Calculated properties

HSE06+D3(BJ) run on O vacancy with 2 N in place of 2 O beside it near the interface of amorphous HfO2 on monolayer MoS2, z = 1.1 Å into amorphous HfO₂, with z = 0 at interface 1 (remark: one site in one model; the defect moves or rebonds away from this site; a lower structure may be missing; involves a charge at which two N have bonded as N2 or its anion; includes a wider rearrangement of the stack; not checked against measurements) finished: passivation reaction energy (negative if exothermic) exchanging atoms with N2 molecules and O2 molecules (Fermi level at mid-gap of monolayer MoS2) = 5.75 eV
HSE06+D3(BJ) run on an O vacancy with 2 N in place of 2 O beside it near the interface of amorphous HfO2 on monolayer WSe2, 2.0 Å into the amorphous HfO2 from interface 1 (remark: one site in one model; the defect moves or rebonds away from this site; includes a wider rearrangement of the stack; a lower structure may be missing; not checked against measurements) finished: passivation reaction energy (negative if exothermic) exchanging atoms with N2 molecules and O2 molecules (Fermi level at mid-gap of monolayer WSe2) = 7.35 eV